Calculated properties

* AcOH (10-10) (space group R-3m, rhombohedral), 4.8 Å film: LDA E_vac − E_VBM 3.90 eV
* dilanthanum triselenide (100) (space group P21/m, monoclinic), 8.2 Å film: HISS E_vac − E_VBM 5.94 eV
* Al2In3NP4 (010) (space group Cm, monoclinic), 7.8 Å film: PBEsol E_vac − E_VBM 5.51 eV
* ordered Sn0.2Ge0.8Se0.4Te0.6 (11-20) (space group R3m, rhombohedral), 8.3 Å film: HSE12 E_vac − E_VBM 4.99 eV
* Mo3S2Se4 (space group Cm, monoclinic), freestanding sheet, 1 layer: HSE06+D3(BJ) (remark: doubtful) E_vac − E_VBM 5.69 eV
* NbCa2N3 (001) (space group C2/c, monoclinic), 5.3 Å film: LDA E_vac − E_VBM 3.27 eV
* zinc molybdenum oxide (001) (space group P2/c, monoclinic), 7.3 Å film: r2SCAN+rVV10 E_vac − E_VBM 7.91 eV
* BeRbF3 (001) (space group P212121, orthorhombic), 6.3 Å film: HSEsol E_vac − E_VBM 8.83 eV